{"compound": "reactant complex of the gas-phase reaction CH3CH2OH + Si(OH)3(Si(OH)3) → SiH(OH)3 + Si(OH)3(OCH2CH3)", "system": "singlet; second reactant: a molecular model of an oxygen vacancy, which is an Si-Si bond; surface modeled: silica", "method": "ωB97X-D3(BJ)", "hydrogen–oxygen distance for the bond that the reaction cleaves [angstrom]": 0.97, "H-O MBO (bond broken on reaction)": 0.94, "breaking Si–Si bond length [angstrom]": 2.33, "Mayer bond order of the silicon–silicon bond that breaks during the reaction": 0.88, "H–Si separation for the bond created by the reaction [angstrom]": 3.04, "Mayer bond order for the hydrogen–silicon bond established in the course of the reaction": 0.00}
{"compound": "intermediate of the gas-phase silylation Rh(acac)(cod) + SiH4 → Rh(SiH3)(cod) + Hacac", "system": "singlet, whose only reacting bonds are the old Rh-O and the new Rh-Si; Hacac: acetylacetone (enol), acac: acetylacetonate, cod: 1,5-cyclooctadiene", "method": "ωB97X-D3(BJ)", "H–O separation for the bond created by the reaction [angstrom]": 2.62, "Mayer bond order for the hydrogen–oxygen bond established in the course of the reaction": 0.00}
{"compound": "the transition state of the gas-phase reaction Mo(cyclo[CH2CHCHCHCHCHCH])(CO)2 + SiF(OH)(OSiH3)2 → MoH(cyclo[CH2CHCHCHCHCHCH])(OSiF(OSiH3)2)(CO)2", "system": "singlet path; second reactant: a molecular model of a silanol beside a fluoride; surface modeled: silica", "method": "ωB97X-D3(BJ)", "H···O separation in the bond undergoing cleavage [angstrom]": 1.40, "H-O Mayer bond order (breaking bond)": 0.23, "distance between the Mo and H atoms of the bond being made [angstrom]": 1.70, "forming-bond Mo-H Mayer BO": 0.54, "distance between the Mo and O atoms of the bond being made [angstrom]": 2.20, "forming-bond Mo-O Mayer BO": 0.37}
{"compound": "gas-phase reaction MoO2Br2 + Si(OH)(CH3)(OSiH3)2 → MoO(OSi(CH3)(OSiH3)2)(OH)Br2", "system": "second reactant: a molecular model of a silanol beside a methyl; surface modeled: a low-k organosilicate", "method": "ωB97X-D3(BJ)", "remark": "the new group bends back onto the metal, which a surface may not allow", "H–O distance in the product (broken bond) [angstrom]": 4.01, "MBO of the broken H–O bond in the product": 0.00, "Mo-O distance in the product (new bond) [angstrom]": 1.86, "Mayer's bond order for the new molybdenum-oxygen bond in the reaction product": 1.01, "H-O distance in the product (new bond) [angstrom]": 0.97, "Mayer's bond order for the new hydrogen-oxygen bond in the reaction product": 0.91}
{"compound": "transition state of the gas-phase reaction MoOCl4 + B(OH)(OSiH3)2 → Mo(OB(OSiH3)2)(OH)Cl4", "system": "singlet path; second reactant: a molecular model of boron's hydroxyl; surface modeled: silica", "method": "ωB97X-V", "H···O separation in the bond undergoing cleavage [angstrom]": 1.31, "H-O Mayer bond order (breaking bond)": 0.29, "distance between the Mo and O atoms of the bond being made [angstrom]": 2.07, "forming-bond Mo-O Mayer BO": 0.62, "distance between the H and O atoms of the bond being made [angstrom]": 1.14, "forming-bond H-O Mayer BO": 0.57}
{"compound": "transition state of the gas-phase reaction CoCp(CO) + B(OH)(OSiH3)2 → CoH(OB(OSiH3)2)Cp(CO)", "system": "triplet path; second reactant: a molecular model of boron's hydroxyl; surface modeled: silica", "method": "ωB97X-D3(BJ)", "H···O separation in the bond undergoing cleavage [angstrom]": 1.62, "H-O Mayer bond order (breaking bond)": 0.12, "distance between the Co and H atoms of the bond being made [angstrom]": 1.46, "forming-bond Co-H Mayer BO": 0.69, "distance between the Co and O atoms of the bond being made [angstrom]": 2.10, "forming-bond Co-O Mayer BO": 0.48}
{"compound": "the transition state of the gas-phase reaction MoCp2 + SiH3OH → MoH(OSiH3)Cp2", "system": "singlet path; second reactant: a molecular model of a lone silanol, in its smallest model; surface modeled: silica", "method": "ωB97X-D3(BJ)", "H···O separation in the bond undergoing cleavage [angstrom]": 1.23, "H-O Mayer bond order (breaking bond)": 0.41, "distance between the Mo and H atoms of the bond being made [angstrom]": 1.79, "forming-bond Mo-H Mayer BO": 0.45, "distance between the Mo and O atoms of the bond being made [angstrom]": 2.22, "forming-bond Mo-O Mayer BO": 0.28}
{"compound": "transition state of the gas-phase reaction RuO4 + Si(OOH)(OSiH3)3 → RuO3(OOSi(OSiH3)3)(OH)", "system": "singlet path; second reactant: a molecular model of a hydroperoxide; surface modeled: silica", "method": "ωB97X-D3(BJ)", "H···O separation in the bond undergoing cleavage [angstrom]": 1.35, "H-O Mayer bond order (breaking bond)": 0.30, "distance between the Ru and O atoms of the bond being made [angstrom]": 2.27, "forming-bond Ru-O Mayer BO": 0.47, "distance between the H and O atoms of the bond being made [angstrom]": 1.11, "forming-bond H-O Mayer BO": 0.65}